PBEsol gives NiAs-type scandium monotelluride (space group No. 194) ([11-20] axis strained uniaxially by -2.4%) a mean atomic volume of 24 Å3/atom.

HSE06 gives Tl2TeCl4Br2 (space group No. 139) a mean atomic volume of 32 Å3/atom.